Simulation summary

r2SCAN meta-GGA gives Zr4AuC3 (No. 194) a formation energy of -0.9 eV per atom. r2SCAN+rVV10 gives C3HAg2N3O3 (No. 15) a formation energy of -0.5 eV per atom.